First-principles data

formula	symmetry	method	result
Ni	Fm-3m	r2SCAN meta-GGA	spectral position of the reflectivity minimum 580 nm; R at the reflectance dip 67 %
Cs4Sb2O5	Cm	r2SCAN+rVV10 shifted to the HSE06 gap	threshold energy for direct absorption of 1 per micrometer 3.83 eV; calculated absorption onset energy minus bandgap 0.03 eV; threshold energy for direct absorption of 10 per micrometer 3.99 eV; α<sub>dir</sub>(589 nm) 0.00 per μm; ideal PCE at 0.5 μm absorber thickness (direct transitions only) 0.2 %
YBi2O4At	P4/mmm	r2SCAN meta-GGA	Bi–O nearest-neighbor distance 2.24 Å; Y–O nearest-neighbor distance 2.39 Å; Bi–At nearest-neighbor distance 3.71 Å
TiIr	Cmcm	r2SCAN meta-GGA	Ti–Ir nearest-neighbor distance 2.63 Å